Q: What does HSE give for a germanium–copper defect pair (Ge_Si–Cu_i) in α-quartz silica (most stable geometry for each charge state) (remark: the supercell may bias an open shell's anisotropy; not checked against measurements)?
A: The biaxial strain coefficient of the formation energy ((001) plane, tensile strain positive) in charge state +2, Fermi energy at the valence-band maximum is -30 meV/%, the rate of change of the formation energy with uniaxial-stress tensile strain along [100], q = +2, Fermi energy at the valence band edge, lowest value over orientations is -43 meV/% and the strain coefficient of the formation energy (tension positive) for uniaxial loading along [100] with free lateral relaxation, most positive over orientations, charge +2, Fermi level at E_V is 10 meV/%.

Task: estimate the HSE result for a magnesium–magnesium defect pair (Mg_Al–Mg_Al) in θ-alumina (C2/m) (most stable geometry for each charge state) (remark: the supercell may bias an open shell's anisotropy; not checked against measurements).
Answer: slope of the defect formation energy versus biaxial strain in the (001) plane (tensile positive) for charge state 0 -256 meV/% and strain derivative of the defect formation energy under uniaxial tension along [100], charge state 0 -53 meV/%